Calculated properties

1. Si36N22C28H54 model of a-SiCN:H at 39 at% H, reaction Si-CH3 + H2O → Si-OH + CH4 of one molecule with one Si-CH3 bond, one site picked for a low-lying TS, d(Si–C) = 1.86 Å, attacked Si bound to 3 N + 1 C, leaving C to 3 H + 1 Si, ∠Si–C–X = 109°, 112°, 113°: transition-state theory on r2SCAN+rVV10 (remark: not checked against measurements; the glass is a bond-switching model; may be several orders of magnitude too high; no tunnelling or back reaction) log₁₀ of the elementary-step rate constant in s⁻¹ once the molecule has reached the bond, at 25 °C -18.7, reaction rate per bond at 25 °C in equilibrium with a gas reservoir at 1 bar (log10 of the value in s⁻¹) -19.1
2. amorphous Si40C44H60 (SiC:H, [H] = 42 at.%), reaction Si-CH3 + H2O → Si-OH + CH4 of one molecule with one Si-CH3 bond, for cleavage of one typical Si–C bond of length 1.88 Å, Si center bound to 4 C, departing C bound to 3 H and 1 Si, angles at C of 106°, 108° and 120° to the bond: transition-state theory on r2SCAN+rVV10 (remark: not checked against measurements; the glass is a bond-switching model; may be several orders of magnitude too high; no tunnelling or back reaction) log₁₀ of the elementary-step rate constant in s⁻¹ once the molecule has reached the bond, at 25 °C -27.0, reaction rate per bond at 25 °C in equilibrium with a gas reservoir at 1 bar (log10 of the value in s⁻¹) -30.7